When a neutral La vacancy (VLa) in LaPdIn (P31m) (27-atom cell, from the pure elements) is calculated with HSE06 (remark: doubtful: it includes the strain energy of another functional's geometry), the E_f is 3.38 eV.